Simulation summary

We ran PBEsol on HSE06 geometries on an As dangling bond (backed by three Ga) (charge -1; 0.7 Å into the GaAs from the interface; nearest its centre are As at 0.0 Å, Ga at 2.4 Å and Ga at 2.4 Å) in a stack of HfO<sub>2</sub> on (110)-oriented GaAs (remark: atoms' shifts narrowly missed their lab check; one small model of the interface) and found that its initial-state As 3d binding-energy shift caused by the defect (one atom 0.0 Å from the defect's centre) is -0.86 eV, its initial-state Ga 2p binding-energy shift caused by the defect (mean over 2 atoms 2.4 Å from the defect's centre) is -0.43 eV, its initial-state Ga 2p binding-energy shift caused by the defect (one atom 2.5 Å from the defect's centre) is -0.35 eV, its initial-state O 1s binding-energy shift caused by the defect (one atom 3.0 Å from the defect's centre) is -0.27 eV, its initial-state O 1s binding-energy shift caused by the defect (one atom 3.4 Å from the defect's centre) is -0.32 eV and its initial-state O 1s binding-energy shift caused by the defect (one atom 3.6 Å from the defect's centre) is -0.31 eV.